gas-phase dissociation Zn(NHtBu)2 → Zn(NHtBu) + NHtBu by r²SCAN-D4//ωB97X-D3(BJ) (remark: not checked against measurements) -> bond dissociation energy at 0 K 3.19 eV